Task: estimate the MACE-MPA-0 (machine-learned potential) result for cubic RbSn4P3O12 [No. 219].
Answer: average volume per atom 19 Å³ per atom

Task: estimate the PBE+D3(BJ) result for hexagonal gallium(II) telluride.
Answer: ΔEf -0.3 eV/atom
Measurements on GaTe (C2/m) find a formation enthalpy of -0.40421 eV/atom (298 K, calorimetry).

Task: estimate the HSE06@PBE result for KO3Br [R3m].
Answer: calculated band gap Eg 5.3 eV

Q: What does DFT (PBEsol) give for 1T-platinum diselenide?
A: The density of states within about 0.2 eV of the Fermi energy is 0.254 states/eV per atom.

Q: What does DFT (PBE) give for the (11-20) surface of YAuGe [P63mc] (6.7 Å film)?
A: The work function is 4.2 eV.

Q: What does SevenNet-0 (machine-learned potential) give for rhombohedral ordered InGa0.5Al0.5O3 [No. 146]?
A: The bulk modulus B is 156 GPa.

Q: What does DFT-LDA give for a (11-20)-oriented surface of hexagonal titanium(II) sulfide [No. 187] (8.0 Å film)?
A: The work function is 3.9 eV.

Task: estimate the mBJ result for SnGeSi2O8 [P1].
Answer: calculated band gap Eg 5.2 eV

Task: estimate the PET-OMat-S (machine-learned potential) result for trigonal VNbCN [No. 156].
Answer: ΔEf -0.7 eV/atom

Task: estimate the vdW-DF-C09 result for SnPb3Ge4Si4 [P1].
Answer: average volume per atom 27 Å³ per atom

Q: What does DFT (PBEsol) give for a (010)-oriented surface of orthorhombic niobium(V) oxide [No. 59] (12.9 Å film)?
A: The electron affinity χ is 4.5 eV.
Experimentally, Nb2O5 (phase not stated) has an electron affinity of 4.25 eV.

Task: estimate the DFT (PBE) result for a (11-20)-oriented surface of trigonal ordered In0.25Al0.75N [No. 156] (8.0 Å film).
Answer: calculated minimum direct band gap 1.426 eV

Q: What does PBE0 give for orthorhombic KLaTi2O6 [No. 38]?
A: The calculated width of the largest electronic gap close to EF is 4.084 eV and the calculated highest occupied to lowest unoccupied eigenvalue gap is 4.084 eV.

Q: What does PET-OMAD-S (machine-learned potential) give for a (11-20)-oriented surface of rhombohedral PdAu [No. 166] (8.4 Å film)?
A: The surface formation energy is 1.6 J m⁻².

Task: estimate the HSE06 hybrid DFT result for a (001)-oriented surface of rock-salt tin(II) telluride [No. 225] (15.7 Å film).
Answer: electron affinity χ 3.7 eV
In experiments on SnTe (cubic, Fm-3m), the electron affinity is 4.5 eV (298 K).

Task: estimate the DFT (PBE) result for the (11-20) surface of TiCrC2 [R-3m] (5.9 Å film) (remark: doubtful).
Answer: work function 4.1 eV

Task: estimate the DFT (PBE) result for a (0001)-oriented surface of hexagonal tantalum disilicide (6.6 Å film).
Answer: work function 4.4 eV
In experiments on TaSi2 (P6222), the work function is 4.71 eV (298 K).

Task: estimate the DFT (PBEsol) result for a Va(Al)⁰ center (site 2 of 3) in rhombohedral ordered Ga0.5Al1.5O3 [No. 146] (40-atom cell, from the pure elements).
Answer: defect formation enthalpy ΔHf 12.3 eV

Task: estimate the r2SCAN meta-GGA result for a (101)-oriented surface of tetragonal RuNiSi4 [No. 123] (6.4 Å film).
Answer: surface formation energy 1.2 J m⁻²

Task: estimate the GW (G0W0@PBE) result for ScInN2 [Pmmn].
Answer: calculated band gap Eg 2.9 eV

Task: estimate the HSE06@PBE result for a sheet of BiSbSeTe2 [C2/m] (1 layer).
Answer: ionization potential (IP) 5.3 eV

Q: What does PBEsol+D3(BJ) give for a (111)-oriented surface of vacancy-ordered double perovskite cesium tin(IV) chloride (6.2 Å film) (remark: doubtful: it includes the strain energy of another functional's geometry)?
A: The surface formation energy is 0.2 J m⁻².

Q: What does DFT (PBEsol) give for the (001) surface of Nb2HfO6 [P42/mnm] (17.9 Å film)?
A: The surface formation energy is 1.1 J m⁻².

Task: estimate the DFT (PBEsol) result for the (11-20) surface of NiCuAl [P3m1] (5.3 Å film).
Answer: density of states within about 0.2 eV of the Fermi energy 0.548 states/eV per atom

Task: estimate the DFT (PBEsol) result for orthorhombic Ca2Pd3AuSi4 [No. 21].
Answer: calculated density 6.752 g/cm^3, ⟨dNN⟩ 2.565 Å, lattice parameter along the a axis 5.963 Å, cell length b 9.826 Å, cell length c 5.950 Å and mean nearest-neighbour (NN) distance of palladium for a coordination number of 4 2.447 Å

Q: What does DFT (PBE) give for tetragonal ordered Pt2Si0.25Ge0.75 [No. 123]?
A: The density of states within about 0.4 eV of the Fermi energy is 0.277 states/eV per atom, the maximum zone-centre vibrational frequency of the computational cell is 338.6 cm⁻¹ and the ΔH_mix relative to Pt2Si (I4/mmm) and Pt2Ge (I4/mmm) is 2.494 meV/atom.

Task: estimate the DFT-LDA result for Te substituting for Br in Ti2N2ClBr [Pmm2] (1 in 4) (remark: doubtful).
Answer: total magnetization of the cell 0.499 μB and maximum atom-resolved spin moment 0.142 μB

Q: What does MACE-MPA-0 (machine-learned potential) give for a (10-10)-oriented surface of hexagonal copper(II) oxide [No. 186] (8.0 Å film)?
A: The surface formation energy is 0.5 J m⁻².

Q: What does DFT (PBEsol) give for a neutral Ir vacancy in IrO2 [P42/mnm] (24-atom cell, Ir-rich)?
A: The defect formation enthalpy ΔHf is 3.1 eV.

Q: What does DFT (PBEsol) give for a (100)-oriented surface of monoclinic ordered Hf0.5Zr0.5O2 [No. 4] (15.1 Å film)?
A: The ⟨dNN⟩ is 2.050 Å, the slab thickness between the outermost nuclei is 14.31 Å and the smallest interatomic separation is 1.940 Å.

Task: estimate the PBE+D3 result for tetragonal ordered In0.6Ga0.4P [No. 119].
Answer: me* 0.06 m0

Task: estimate the revPBE result for MnP-type platinum silicide.
Answer: density of states within about 0.2 eV of the Fermi energy 0.221 states/eV per atom